Computed values

compound	system	functional	remark	initial-state chemical shift of the Zn 1s binding energy from its mean in the defect-free film [eV]	initial-state Zn 1s core-level shift (CLS) from the same atom's binding energy in the pristine structure [eV]
amorphous InGaZnO4 (cooled at 270 K/ps)	Zn atom (bonded to 4 O; to 5 O without the defect; 2.67 Å from the defect) at an O vacancy (charge +2; the missing O was bonded to 2 In and 2 Zn; nearest metals In at 2.2 Å, In at 2.4 Å, Zn at 2.7 Å, Zn at 2.9 Å and Zn at 3.1 Å)	r²SCAN	not checked against measurements; a learned potential made the glass; without the cell's charged background, about 0.2 eV higher per unit of positive charge; with the core hole its sign may differ	-0.09	0.39